EAM (force field) gives FeCo3Pd2 in P3m1, No. 156 (remark: without LO-TO splitting) a top zone-centre optical mode of 287 1/cm.
r²SCAN gives the LiAuP2 (010) surface in C2/m, No. 12 (14.5 Å thick film) a surface energy σ of 0.84 J/m².
HSE06 predicts that the Ni3Cu (010) surface in C2/m, No. 12 (3.7 Å thick film) (remark: doubtful: it includes the strain energy of another functional's geometry) has a surface energy σ of 1.46 J/m².
SevenNet-l3i5 (machine-learned potential) gives In3Ga3As2Sb4 in C222, No. 21 a formation energy from the elements of 0.03 eV atom⁻¹.